LiTlCl2 (space group I4/mcm) was studied in HSE, where its calculated least direct gap equals 2.51 eV.
AgCmO2 (space group R-3m) was studied in r²SCAN, where its density equals 8.87 g/cm³, its energy above competing phases equals 53 meV/atom and its cohesive energy equals 5.31 eV/atom.